First-principles data

Compound & Symmetry & Method & Remark & Result \\
\hline
TlAsTe2 & R3m & LAK & doubtful: the gap is so narrow that the bands may be inverted & reciprocal of the direction-averaged inverse hole effective mass 0.278 m0 \\
Zn2AgCa & R3m & LDA & - & average volume per atom 19.3 Å³ per atom \\